DFT results

According to DFT-PBEsol, CaRuPdIn (F-43m) has a lowest optical phonon at the zone centre (negative if imaginary) of 122.6 cm⁻¹. According to r2SCAN+D3(BJ), 2H-SnS2 (P-3m1) has a lowest optical phonon at the zone centre (negative if imaginary) of 209.4 cm⁻¹.